crystal & symmetry & case & method & remark & result \\
\hline
In-Ga-O in the amorphous phase (In:Ga at. ratio 1:1) & - & O atom (bonded to 1 In and 2 Ga; 3.97 Å from the defect) at interstitial H (charge -1; as a hydroxyl; nearest metals In at 2.7 Å, In at 2.7 Å, Ga at 2.9 Å, In at 3.0 Å and In at 3.0 Å) & LAK on r2SCAN geometries & such values missed their lab check; a learned potential made the glass; metals trap two of the electrons, and in HSE06 such forms are almost never as stable as charge +1 & ¹⁷O quadrupolar coupling constant C_Q 5.89 MHz \\
the gas-phase dissociation In(allyl)3 → In(allyl)2 + allyl & - & - & B2GP-PLYP-D3(BJ)//ωB97X-D3(BJ) & not checked against measurements & ΔE_diss(0 K) 1.90 eV \\
beta-silicon nitride & - & C substitutional on N, N site at Wyckoff 2c (3-fold axis), q = -1, without phonon–carrier scattering, orientational average & r2SCAN + T-matrix and Boltzmann transport & this method missed its lab check on dopants that give free carriers; the defect's scattering is probably a little low; the change in the bonds probably reaches beyond the atoms calculated; this method makes the pure crystal's conductivity far too high & κph (T = 300 K, n_def = 1 × 10¹⁷ cm⁻³) 205 W/mK; lattice component of the thermal conductivity at 300 K with 1 × 10¹⁸ defects per cm³ 205 W/mK; lattice thermal conductivity (LTC) with 1 × 10^19 defects/cm^3 at T = 300 K 202 W/mK; lattice thermal conductivity κL (300 K, 1e20 defects/cm³) 181 W/mK; lattice thermal conductivity at 300 K for a defect concentration of 1 × 10²¹ cm⁻³ 111 W/mK \\
free-standing GeO2(101) thin film (rutile, P42/mnm, 6 cation layers) & - & 2×1 lateral supercell (A = 46 Å²), top and bottom surfaces each carrying 5 H2O & one-shot HSE06 on r2SCAN+rVV10 orbitals and geometries & not checked against measurements; some molecules are loosely bound and turn easily; sensitive to the arrangement of H; the k-mesh can miss a band edge & electron affinity (EA) based on the bulk conduction band edge, averaged over the top and bottom surfaces 4.17 eV \\
amorphous InGaZnO4 & - & O atom (bonded to 2 In, 1 Ga and 1 Zn at 1.89 to 2.30 Å), defect-free, quenched sample 1 & LAK on r2SCAN geometries & such values missed their lab check; a learned potential made the glass & ¹⁷O quadrupolar coupling constant C_Q -2.64 MHz \\
initially bare CoSi2(111), ending in a Si-Co-Si trilayer, after adsorbing 3.6 F per nm² & - & reaction F(g) → F(surface), cell area 1.10 nm² & rev-vdW-DF2//r2SCAN+rVV10 & not checked against measurements & avg. reaction energy, zero to current coverage -5.00 eV \\
the reactant complex of the gas-phase reaction Ru(C2H5)Cp(CO)2 + Si(OH)4 → Ru(OSi(OH)3)(C2H5)(CO)2 + CpH & - & singlet; second reactant: a molecular model of a silanol, in a model with no Si-H; surface modeled: silica & r2SCAN-D4//ωB97X-D3(BJ) & not checked against measurements & relative enthalpy ΔH at 298 K (isolated reactants taken as zero) -26.6 kJ mol⁻¹ \\
amorphous 1:3:2 indium-gallium-zinc oxide & - & Ga atom (bonded to 5 O; to 4 O without the defect; 3.57 Å from the defect) at an O vacancy holding one H (charge -1; as H on metal; the missing O was bonded to 1 In, 1 Ga and 2 Zn; nearest metals Ga at 1.5 Å, Zn at 1.9 Å, Zn at 2.6 Å, In at 2.7 Å and Ga at 3.6 Å) & DFT (r2SCAN) & not checked against measurements; a learned potential made the glass; it may ionize in a larger cell; metals trap two of the electrons, and in HSE06 such forms are almost never as stable as charge +1; without the cell's charged background, about 0.2 eV higher per unit of positive charge; with the core hole its sign may differ & ΔEB(Ga 1s, initial state) with respect to the pristine-film Ga average 0.25 eV; defect-induced initial-state shift in the Ga 1s binding energy of the same atom -0.45 eV \\
an O vacancy holding two H in amorphous In-Zn oxide (In:Zn = 1:5) & - & - & DD-PBE0 & a learned potential made the glass; not checked against measurements; in r2SCAN it would probably ionise first at some sites & standard deviation over sites of the lowest single-hop migration barrier for H moving between metal atoms, charge state 0 0.22 eV \\
gaseous W(CO)(NH3)⁻ & - & quartet, anion of: ammine(carbonyl)tungsten & r2SCAN-D4//ωB97X-D3(BJ) & the doublet is spin-contaminated, so the true gap may differ much & electronic energy of the S = 1/2 state relative to the S = 3/2 state 0.21 eV \\
a vacancy of S in free-standing monolayer MoSSe (Janus 2H) & - & - & hybrid DFT (HSE06) & such values missed their lab check & acceptor ionization energy (0/1-) 1.66 eV; Ec − ε(0/1-) 0.45 eV; vacuum-referenced (0/-1) charge transition level -4.41 eV \\
alpha-quartz silicon dioxide & P3221 & Re substitutional on Si, net spin moment: 4 μB for charge -1, 3 μB for charge -2, metastable defect configuration for charge -2 & DD-r2SCAN & the spin is unsure & mass-weighted atomic displacement between the relaxed -1 and -2 charge states 10.12 amu^½ Å; maximum atomic displacement between charge states -1 and -2 0.85 Å \\